Task: estimate the rev-vdW-DF2 result for the band of the Hf-N stretch of NH2 bonded to Hf (mixed with the rock of NH2 bonded to Hf and Si; one mode per cell) at the reacting site after the step N-HfCl3* + NH3 → N-HfCl2(NH2)* + HCl (earlier: HfCl4 binds at N-H and loses Cl as HCl) on β-Si3N4(0001) with 6.0 NH2 and 6.0 NH per nm² (1.5 nm² cell) (remark: not checked against measurements; the product may have lower forms; less sure, as it couples to atoms that were held).
Answer: IR intensity per cell from the dynamic dipole normal to the surface 0.1 km/mol

Task: estimate the r2SCAN ΔSCF on HSE06 geometries result for a Si atom (bonded to 1 O at 1.65 Å, 1 Cl at 2.07 Å, 1 Si at 2.31 Å and 1 Ge at 2.32 Å; bonded to the added Cl; 0.8 Å into the Si0.5Ge0.5 from the Si0.5Ge0.5/SiO2 interface at the channel's upper face) at a Si dangling bond (backed by one Ge, one O and one Si) with added Cl (charge 0; 0.2 Å into the Si0.5Ge0.5 from the Si0.5Ge0.5/SiO2 interface at the channel's upper face) in a stack of HfO2/SiO2 dielectric stack on the (001) surface of Si0.5Ge0.5 constrained in plane to the Si lattice constant (remark: atoms' shifts narrowly missed their lab check; one small model of the interface; the alloy is an ordered stand-in; the frozen core made Si's shifts 12% too large in test molecules).
Answer: Si 2p BE shift (reference: mean line position inside defect-free Si0.5Ge0.5) 1.68 eV

Task: estimate the rev-vdW-DF2//r2SCAN+rVV10 result for the etch reaction Ni(s) + 2 HCl(g) + CO(g) → NiCl2(CO)(g) + H2(g) of bulk Ni (space group Fm-3m) (remark: not checked against measurements; another spin state is close in energy).
Answer: overall ΔE per removed atom 0.57 eV

Task: estimate the PBEsol result for Ru substituting for Ni at the Σ3 (111)[1-10] symmetric tilt grain boundary in CsCl-type NiAl (solute concentration per unit boundary area: 1.76 nm⁻²) (remark: not checked against measurements).
Answer: segregation energy from the same sort of site in bulk NiAl (negative if bound) at the most stable site -0.16 eV

Q: What does r2SCAN+rVV10 give for an O atom (bonded to H and C, and to Al of the surface; donating an H bond to O) of intact adsorbed MeOH on clean (1-102)-oriented α-Al2O3 surface (areal coverage of 0.82 per square nanometer)?
A: The oxygen–hydrogen bond length is 1.03 angstrom, the oxygen–carbon bond length is 1.44 angstrom, the O–Al bond length to the surface is 1.91 angstrom, the H···O distance of the donated hydrogen bond is 1.57 angstrom and the height z (z = 0 at the top heavy atom of the adsorbate-free surface) is 1.4 angstrom.

Q: What does binary-encounter-Bethe (BEB) theory on G0W0 levels//ωB97X-D3(BJ) give for gaseous HfCl4(SMe2) (name: tetrachloro(dimethyl sulfide)hafnium) (remark: not checked against measurements)?
A: The maximum of the total ionization cross section σ_ion(E) for electron collisions is 27.7 Å² and the energy of the electron-impact ionisation cross-section maximum is 68 eV.

Task: estimate the RPBE//rev-vdW-DF2 result for RuH2(PF3)4* → RuH(PF3)4* + H* on Ru(0001) precovered with 5.7 CO/nm² (cell cross-section 1.59 nm^2).
Answer: transition-state energy referenced to the vapor-phase reactant 2.08 eV

Q: What does HSE06 on r2SCAN geometries give for interstitial Mo in amorphous CaMgSi2O6 (charge q = +1, E_F − E_VBM = E_g/2, mean of the per-cell minimum-energy sites) (remark: not checked against measurements; a learned potential made the glass)?
A: The solution energy referenced to the isolated Mo atom is -3.22 eV.

Q: What does r²SCAN give for the Se(Si)–Se(Si) center in diamond cubic Si (lowest-energy structure taken separately for each charge)?
A: The minimum eigenvalue of the elastic dipole tensor P(q = +1), electron chemical potential at the VBM (positive for a defect that expands the host) is 3.1 eV, the second-largest principal value of the elastic dipole tensor P_ij at q = +1 with the Fermi level at the valence band edge (positive sign for expansion) is 3.1 eV and the largest principal value of the elastic dipole tensor in charge state +1 with the Fermi level at the VBM (positive for lattice expansion) is 13.3 eV.

Q: What does RPBE on r2SCAN+rVV10 geometries give for a shorted capacitor of polar (Pca21) Hf0.5Zr0.5O2 (111) between Rh(111) electrodes (6 cation planes thick, ordered alloy, fcc Rh strained to fit the film, abrupt single-domain model, polarization counted from cubic fluorite, with 1/2 O added for each outermost cation at its top interface, polarized away from the top interface) (remark: not checked against measurements)?
A: The change in conduction band offset at the top electrode relative to the stoichiometric interface is 0.52 eV.

Q: What does LAK on r2SCAN geometries give for an O atom (bonded to 2 In and 3 Zn; 2.96 Å from the defect) at an O vacancy with one H 2.9 Å away (charge -1; as H on metal; the missing O was bonded to 1 In and 3 Zn; the metals nearest to the vacant site are Zn at 1.5 Å, Zn at 1.6 Å, Zn at 1.9 Å, In at 2.7 Å and In at 2.9 Å) in a-InZnO (In:Zn = 1:2) (remark: such values missed their lab check; a learned potential made the glass; metals trap two of the electrons, and in HSE06 such forms are almost never as stable as charge +1)?
A: The ¹⁷O QCC (C_Q) is -1.28 MHz.

Task: estimate the r2SCAN+rVV10 result for a cobalt adatom on platinum (100) (remark: this method missed its lab check on metal adatoms).
Answer: adatom binding energy relative to the free atom (negative = bound) -5.105 eV

Task: estimate the HSE06-D3(BJ)//r2SCAN+rVV10 result for the etch step (*O)2SiF2 + HF(g) + H2O(g) → (*O)SiF3 + *OH + H2O(g) (HF breaking the Si-O back bond, with H2O as the proton's relay) on α-quartz SiO2(0001) with 9.7 F per nm² (1.44 nm² cell) (remark: r2SCAN+rVV10 missed its lab check on barriers; a barrierless path may exist; a better way to the gas may need less; a state may be no true minimum; the saddle may be that of another motion).
Answer: effective activation energy E_a,eff (largest rise from any state to any subsequent state, desorption included) 0.87 eV

Q: What does HSE06 give for the F(C)–C(Si) center in 4H-SiC (hk configuration, Si(h) and C(k) sites, total magnetic moment 1 μ_B for q = +2 and 0 μ_B for q = +1) (remark: may be a broken-symmetry spin state)?
A: The (2+/+) defect level above the top of the valence band is 1.78 eV and the (2+/+) defect level below the bottom of the conduction band is 1.36 eV.

Q: What does PBEsol give for polar orthorhombic (Pca21) Hf0.5Zr0.5O2 with Sc on 6.25% of the cation sites and Cl on 3.12% of the anion sites (σ = 0, Hf15Zr15Sc2O62Cl2 SQS (one configuration), homogeneous P reversal through Pbcm, O anions traversing the metal planes) (remark: the same calculation in r2SCAN+rVV10 missed its lab check; real films switch at far lower fields)?
A: The intrinsic coercive field from the maximum slope of the switching path, forward is 14.5 MV/cm and the theoretical intrinsic coercivity from the steepest slope of the polarization-reversal path, backward is 14.0 MV/cm.

Task: estimate the r²SCAN result for a Ga atom (neighbours O at 1.78, 1.84 and 1.95 Å; nearest metal Zn at 2.56 Å; 1.5 Å from the defect) with the most spin in its sphere at an O vacancy with one H 3.7 Å away (charge 0; as H on metal; the missing O was bonded to 3 Ga; the metals nearest to the vacant site are Ga at 1.5 Å, Zn at 2.1 Å, Ga at 2.6 Å, Ga at 3.1 Å and In at 4.0 Å) in a-In–Ga–Zn–O with cation ratio In:Ga:Zn = 1:4:1 (remark: not checked against measurements; a learned potential made the glass; this method's Ga and In couplings were 30 to 70% too small in two measured radicals; the isotropic part lacks core polarization; this form is never the stable one in HSE06).
Answer: A_iso(⁶⁹Ga) 1214 MHz, smallest-magnitude principal component of the ⁶⁹Ga HFC tensor 1140 MHz, principal ⁶⁹Ga HFCC (middle in magnitude) 1149 MHz and principal value of A(⁶⁹Ga) with the largest magnitude 1352 MHz

Q: What does DD-PBE0 on HSE06 geometries give for the Mg(Ga)–Li(Ga) center in hexagonal GaN (charge -1, spin 1, about Cs symmetry, nucleus: Ga with 4 N at 1.95 Å, 5.99 Å from the atom with the most spin) (remark: the isotropic part lacks core polarization)?
A: The A_iso(⁶⁹Ga) is -6.06 MHz and the dipolar hyperfine coupling T(⁶⁹Ga) (A∥ = A_iso + 2T) is 0.26 MHz.

Q: What does ωB97M-V//ωB97X-D3(BJ) give for the gas-phase dissociative ionization e⁻ + La(NH2)(OEt)2 → La(NH2)(OEt)⁺ + OEt + 2 e⁻ (remark: not checked against measurements; a structure keeps a stray imaginary mode)?
A: The reaction threshold energy from thermochemistry at 0 K is 9.39 eV.

Q: What does r2SCAN+rVV10 give for a C atom (bonded to 3 H and Si; one of 3 alike) of intact adsorbed SiMe3(OH) on pristine rhodium (111) substrate (areal coverage of 1.01 per square nanometer)?
A: The minimum bond distance r_min(C–H) is 1.09 angstrom, the longest C-H bond distance is 1.10 angstrom, the carbon–silicon bond length is 1.85 angstrom and the height z (z = 0 at the top heavy atom of the adsorbate-free surface) is 3.4 angstrom.

Task: estimate the HSE06 on r2SCAN geometries result for an O atom (bonded to 1 In and 3 Zn; 2.77 Å from the defect) at an O vacancy (charge +2; the missing O was bonded to 1 In and 2 Zn; nearest metals Zn at 2.1 Å, Zn at 2.1 Å, In at 2.5 Å, In at 3.4 Å and Zn at 3.5 Å) in a-InZnO (In:Zn = 1:1) (remark: such values missed their lab check; a learned potential made the glass).
Answer: ¹⁷O QCC (C_Q) 2.24 MHz

Task: estimate the harmonic transition-state theory on rev-vdW-DF2 result for SiHCl3(ads) → SiHCl2(ads) + Cl(ads) on TiSi2(111) (C54 phase, Si termination, Si precoverage 8.8 nm⁻²) (cell cross-section 1.36 nm^2) (remark: this method missed its lab check on clean surfaces' barriers).
Answer: log10 k_fwd (s⁻¹) at 200 °C 3.6, log10 k_fwd (s⁻¹) at 300 °C 5.1, log10 k_fwd (s⁻¹) at 400 °C 6.2, log10 of the reverse rate constant in s⁻¹ at 300 °C, per site at unit coverages 1.1 and log10 of the reaction probability per gas-surface collision at 300 °C -7.8

Q: What does LAK on r2SCAN geometries give for an O atom (bonded to 1 In and 3 Ga; 2.87 Å from the defect) at an O vacancy (charge 0; the missing O was bonded to 2 In and 2 Ga; nearest metals In at 2.0 Å, Ga at 2.0 Å, Ga at 2.4 Å, In at 2.9 Å and In at 3.4 Å) in a-InGaO (In:Ga = 1:1) (remark: such values missed their lab check; a learned potential made the glass)?
A: The ¹⁷O QCC (C_Q) is 2.21 MHz.

Task: estimate the RPBE ΔSCF on r2SCAN+rVV10 geometries result for an I atom (in I3Ti; bonded to Ti, and to Co and Si of the surface) of reacted TiI4 (split into I3Ti (on Co and Si) and I (on Co and Si)) on bare CoSi2(111), ending in a Si-Co-Si trilayer (coverage 0.91 per nm²) (remark: not checked against measurements; other products may be lower).
Answer: core-level I 3d5/2 binding-energy shift (relative to I bonded to Ti in gaseous titanium tetraiodide, after adding the adsorbate-free surface's work function) -1.38 eV

Task: estimate the r²SCAN result for the recoil ejection of HfF4 from the surface of fluorinated monoclinic HfO2(-111), with 18.3 F per nm², then modified (O replaced by 2 F: 2.3 per nm²) (HfF4 kicked as a unit along the outward surface normal, shared ligands included, bound by 3 Hf-F and 2 F-Hf bonds, Hf 1.52 Å below the topmost atom, 1.31 nm² supercell, T = 0 K) (remark: not checked against measurements).
Answer: neutral HfF4 removal energy at frozen geometry 10.63 eV

Task: estimate the r2SCAN ΔSCF result for the Ga(Hf)–C(O) center in HfZrO4 (space group Pc) (polar orthorhombic phase, Hf and Zr in alternate (001) planes, charge +1, on the O site with 2 Hf at 2.12 to 2.24 Å and 2 Zr at 2.15 to 2.26 Å, atom: C with 2 O at 1.46 to 1.50 Å, 1 Ga at 1.93 Å and 2 Zr at 2.36 to 2.79 Å, part of the defect) (remark: such values missed their lab check).
Answer: C 1s core-level shift with respect to C_O in the -2 charge state 5.72 eV, initial-state C 1s binding-energy shift with respect to the C_O defect with charge -2 5.21 eV and core-hole screening contribution to the C 1s binding-energy shift with respect to substitutional C_O with charge -2 0.51 eV

Task: estimate the HSE06 result for a Ge vacancy near the SiO2/strained Si0.75Ge0.25(110) interface (in-plane lattice parameter of Si) (6.8 Å into Si0.75Ge0.25 from interface no. 1, site having 1 Ge and 3 Si atoms as bonding partners) (remark: one site in one model; one charge is only metastable; the defect moves or rebonds away from this site; this method missed its lab check; includes rebonding).
Answer: vertical trap level above E_V of Si0.75Ge0.25, charge state -2 → -3 1.52 eV, vertical trap level above E_V of Si0.75Ge0.25, charge state -3 → -2 1.05 eV and ΔQ (-2/-3) 5.8 amu^½ Å

Q: What does HSE06-D3//r2SCAN+rVV10 give for PH3 on 1 ML H-capped Ge(111) (one H atop each top Ge) (molecularly adsorbed at 0.80 per nm²) (remark: not checked against measurements)?
A: The adsorbate binding energy E_b (more negative = stronger binding) is -0.22 eV.

Q: What does r²SCAN give for In2O3 (Ia-3) with Re on 3.12% of the In sites (9.5×10²⁰ cm⁻³) (periodic array of neutral dopants, site beside 6 O, at the undoped r2SCAN lattice, site symmetry -3) (remark: the same calculation in HSE06 missed its lab check)?
A: The spin-orbit-induced relative change in m*_opt of the undoped host at equivalent rigid-band electron doping is 0.0 %.

Q: What does HSE06 give for the N(Te) defect in rhombohedral Bi2Te3 (space group R-3m) (6c site, 3 Bi and 2 Te neighbors at an average distance of 3.36 Å)?
A: The shortest N–Bi bond length, q = -1 is 2.23 angstrom and the distance of the N atom from the lattice site, charge -1 is 0.97 angstrom.

Task: estimate the r2SCAN on r2SCAN+rVV10 geometries result for intact adsorbed HNMe2 on hydroxylated wurtzite ZnO(0001), with 5.6 bridging OH per nm² (coverage 0.92 per nm²) (remark: the slab has an unscreened polarization field; a bond of the surface opens).
Answer: change in the vacuum energy level from the adsorbate-free to the adsorbate-covered surface -0.13 eV

Q: What does DD-r2SCAN give for the Ga(P) defect in zinc-blende InP (space group F-43m) (lowest-energy structure taken separately for each charge) (remark: the same atoms are lower as another defect; the spin is unsure)?
A: The (+/0) defect level above the top of the valence band is 0.50 eV, the linear pressure coefficient of ε(+1/0) − E_VBM is -15 meV/GPa and the pressure coefficient of the depth of the (+1/0) charge transition level below the conduction band edge is 103 meV/GPa.

Q: What does PBEsol on HSE06 geometries give for Ge on Zr's site next to Y on Zr's site in monoclinic ZrO2 (space group P21/c) (charge 0, spin 1/2, about C1 symmetry, nucleus: Zr with 7 O at 2.02 to 2.36 Å, 2.12 Å from the atom with the most spin) (remark: a lower, rearranged state exists; the isotropic part is numerically unsure by about 3 MHz; the isotropic part lacks core polarization)?
A: The ⁹¹Zr isotropic hyperfine coupling constant is 8.24 MHz.